Calculated properties

[OFR2] cubic Sr2NCl in Fd-3m (remark: doubtful): directionally averaged hole effective mass (harmonic mean) = 2.004 m₀
[SCAN] cubic BiCoTi in F-43m: directionally averaged hole effective mass (harmonic mean) = 0.594 m₀
[MS0] Zr2La2O7 pyrochlore, at 6 GPa: calculated minimum direct band gap = 4.534 eV
[HSE06 hybrid DFT] tetragonal HfSiO4 in I4_1/amd, +1% biaxial strain in the (001) plane: (001) out-of-plane strain = -0.588 %
[rev-vdW-DF2] WTaSSe3 in C2/m: E_f = -0.8 eV/atom
[LC-ωPBE] monoclinic FeNO4 in C2: maximum site-projected spin moment = 4.170 Bohr magnetons
[HSE06 hybrid DFT] CdMn3Se2Te2 in R3m, at 1.5 GPa (remark: not the ground state; doubtful): calculated E_gap = 0.9 eV
[HSE12s] tetragonal Zn4Au4Ge in I4/mmm: calculated E_gap = 0.0 eV
[DFT-LDA] ZrZnSnAl in Pmmm: electronic density of states near the Fermi level (within about 0.2 eV) = 0.447 states/eV per atom, ⟨v_F⟩ = 6.071 10⁵ m/s, Hill shear modulus = 50.45 GPa, E_Hill = 130.9 GPa, Hill-averaged Poisson ratio = 0.297, longitudinal sound velocity v_l (polycrystalline) = 4.971 km s⁻¹
[SevenNet-0 (machine-learned potential)] Rb2MgH4 in I4/mmm: E_f = -0.3 eV/atom
[MACE-MPA-0 (machine-learned potential)] tetragonal InRh2Ti2 in P4/mbm: elastic constant C44 = 51.08 GPa, Hill-averaged Poisson ratio = 0.328, longitudinal sound velocity v_l (polycrystalline) = 5.152 km s⁻¹, speed of sound (shear waves, polycrystal) = 2.610 km s⁻¹, Debye temperature (elastic) = 342.5 K
[rev-vdW-DF2] monoclinic In2La2SeS5 in Cm: average electron effective mass = 0.40 m₀
[DFT (PBEsol)] tetragonal AlFe2Ta in P4/mmm: B_0 = 223 GPa
[r2SCAN meta-GGA] tetragonal PbRuBa2S6 in P4/mmm, at 3 GPa: mean atomic volume = 24 A^3/atom
[HSE06 hybrid DFT] ScPd2Sb in Fm-3m (remark: without LO-TO splitting): highest-frequency Γ mode without LO–TO splitting = 194 cm-1
[r2SCAN meta-GGA] tetragonal AlCuCr in I4mm (remark: not the ground state; doubtful): mean atomic volume = 12 A^3/atom